Simulation summary

compound  symmetry  case  functional  result  lab value
cinnabar (HgS)  -  -  a photodiode's simulation (drift-diffusion, with HSE06's gap and AMSET on r2SCAN's bands)  photodiode bandwidth 1.27 GHz; bandwidth-efficiency product 1.27 GHz; saturation current density 105.3 A/cm²; quantum efficiency at 355 nm 100 %  -
tetragonal Cd4BeSe5  I-4, No. 82  -  r2SCAN+rVV10  volume 25.6 Å³ per atom  -
rhombohedral In3Te2(01-12) slab  R-3m, No. 166  -  DFT (r2SCAN)  work function 4.27 eV  -
tetragonal Hf2RhAu3  P4mm, No. 99  -  DFT (r2SCAN)  density 16.37 g/cm³; energy above competing phases -37 meV/atom; cohesive energy 5.45 eV/atom; states at Fermi level 0.43 per eV per atom  -
tetragonal Ti5MnSb2(100) slab  I4/mcm, No. 140  -  DFT (r2SCAN)  surface energy 1.25 J/m²  -
α-SnS  Pnma, No. 62  -  hybrid DFT (HSE06)  theoretical band gap 1.19 eV  band gap 1.09 eV (Pnma)
rhombohedral MgFe2PdO6  R3, No. 146  -  DFT (r2SCAN)  largest atomic moment 3.79 μB; magnetisation 0.00 T; lead of parallel spins over the best other order -40 meV per magnetic atom  -
tetragonal HgCd4Ga2Se8  I-4m2, No. 119  temperature: 600, bands: hse06, carriers: electrons, doping: 19  AMSET without the carriers' screening of phonons (r2SCAN's bands fitted to HSE06's, with spin-orbit coupling)  mobility of electrons at 600 K by AMSET 119 cm²/(V s); mobility of electrons at 600 K by AMSET along the second-best axis 124 cm²/(V s); share of polar phonons in the pure crystal's scattering of electrons at 600 K 97 %; rate at which polar phonons scatter electrons in the pure crystal at 600 K 103.2 per ps; mobility with 10¹⁹ electrons per cm³ at 600 K by AMSET 98 cm²/(V s); conductivity with 10¹⁹ electrons per cm³ at 600 K by AMSET 157 S/cm  -